At the LC-ωPBE-D3(BJ)/SMD//B3LYP-D4 with no outer waters level, the aqueous conversion of [Cu(C5HF6O2)(H2O)4]⁺ (octahedral, doublet, ligand bound by 2 carbonyl O) to [Cu(C5HF6O2)(H2O)2]⁺ (square planar, doublet, ligand bound by 2 carbonyl O) (balanced by liquid water; ligand, in any protonation state: hexafluoroacetylacetonate) (remark: not checked against measurements) shows a standard Gibbs energy change at 25 °C of 6.2 kJ/mol.